Calculations on a Ga–Sc defect pair (Ga_Zr–Sc_Zr) in baddeleyite (zirconia) (charge -1, spin 1/2, about C1 symmetry, nucleus: Zr with 7 O at 2.05 to 2.29 Å, 4.75 Å from the atom with the most spin) with DD-PBE0 on HSE06 geometries (remark: this charge is never the stable one) yield a ⁹¹Zr quadrupole coupling constant C_Q of -27.8 MHz and a N↑ − N↓ in the atom's Voronoi cell of 0.001 electrons.